HfPt8Ta3 [#71]
functional: r2SCAN
Ta–neighbour distance averaged over the 10 closest atoms: 2.782 Å